Computed values

We ran HSE on neutral B in an interstitial position ($\mathrm{B_{i}}$) in Ca$_{4}$Ag$_{3}$Ge in R$\bar{3}$m, rhombohedral (supercell size: 32 atoms, reference: pure elements) (remark: doubtful: it includes the strain energy of another functional's geometry) and found that its ΔE$_{f}$ is 2.19 eV.
When a neutral O interstitial in Y2ZrN3 in I4/mmm (30-atom cell, from the pure elements) is calculated with r²SCAN, the ΔE$_{f}$ is -1.62 eV.
We ran r²SCAN on a neutral Mn-on-Ga antisite in MnRuNiGa in F-43m (32-atom cell, from the pure elements) and found that its ΔE$_{f}$ is 0.74 eV.
We ran HSE on a neutral Br vacancy in a sheet of ZrSHBr (48-atom cell, from the pure elements) (remark: doubtful: it includes the strain energy of another functional's geometry) and found that its ΔE$_{f}$ is 3.02 eV.
We ran HSE on a neutral Sc-on-Ga antisite in Sc2CoGa in Fm-3m (32-atom cell, from the pure elements) (remark: not the ground state; doubtful: it includes the strain energy of another functional's geometry) and found that its ΔE$_{f}$ is 3.56 eV.
When a neutral Cu-on-Al antisite in ZrCuAl in P-6m2 (36-atom cell, from the pure elements) is calculated with PET-MAD-S 1.6 (machine-learned potential), the ΔE$_{f}$ is 0.88 eV.
We ran MS1 on a neutral Si-site vacancy (VSi) (site 2 of 3) in ordered Sn$_{0.1}$Si$_{0.9}$ in I$\bar{4}$, tetragonal (supercell of 30 atoms, under tin-rich conditions) (remark: doubtful: it includes the strain energy of another functional's geometry) and found that its ΔE$_{f}$ is 3.65 eV.
When a neutral Ru-site vacancy (VRu) in RuPtNi$_{2}$Al$_{4}$ in P4mm, tetragonal (supercell size: 32 atoms, reference: pure elements) is calculated with HSE (remark: doubtful: it includes the strain energy of another functional's geometry), the ΔE$_{f}$ is 2.53 eV.
We ran SevenNet-l3i5 (machine-learned potential) on a neutral As-site vacancy (VAs) in Y$_{6}$As$_{2}$PS$_{3}$ in P$\bar{1}$, triclinic (supercell size: 36 atoms, reference: pure elements) and found that its ΔE$_{f}$ is 3.73 eV.
We ran PET-OMat-S (machine-learned potential) on a neutral Al-on-Ge antisite defect (AlGe) in Co$_{2}$Al$_{2}$Ge in P$\bar{3}$m1, trigonal (supercell size: 30 atoms, reference: pure elements) and found that its ΔE$_{f}$ is -0.24 eV.
When a neutral Rh-on-Si antisite defect (RhSi) in ZrRh$_{5}$Si in P4/mmm, tetragonal (supercell size: 28 atoms, reference: pure elements) is calculated with SCAN+rVV10 (remark: doubtful: it includes the strain energy of another functional's geometry), the ΔE$_{f}$ is 4.76 eV.
When a neutral Ge-on-Si antisite defect (GeSi) (site 2 of 6) in Si$_{8}$CGe$_{7}$ in Cm, monoclinic (supercell size: 32 atoms, reference: pure elements) is calculated with PET-OMat-S (machine-learned potential), the ΔE$_{f}$ is 0.04 eV.
When a neutral Ta-site vacancy (VTa) (site 1 of 3) in Ta$_{3}$NbC in P$\bar{1}$, triclinic (supercell size: 30 atoms, reference: pure elements) is calculated with HSE (remark: doubtful: it includes the strain energy of another functional's geometry), the ΔE$_{f}$ is 3.72 eV.
We ran PET-OMat-S (machine-learned potential) on neutral H in an interstitial position ($\mathrm{H_{i}}$) in La$_{2}$Ni$_{3}$AuAs$_{4}$ in P$\bar{4}$m2, tetragonal (supercell size: 30 atoms, reference: pure elements) and found that its ΔE$_{f}$ is 0.31 eV.
We ran HSE on a neutral Ti interstitial ($\mathrm{Ti_{i}}$) in BaTiAs$_{2}$O$_{8}$ in P$\bar{3}$, trigonal (supercell size: 36 atoms, reference: pure elements) (remark: doubtful: it includes the strain energy of another functional's geometry) and found that its ΔE$_{f}$ is -2.29 eV.
We ran MACE-MPA-0 (machine-learned potential) on a neutral N vacancy (site 1 of 4) in Hf5ZrN4O6 in Cm (32-atom cell, from the pure elements) and found that its ΔE$_{f}$ is 4.26 eV.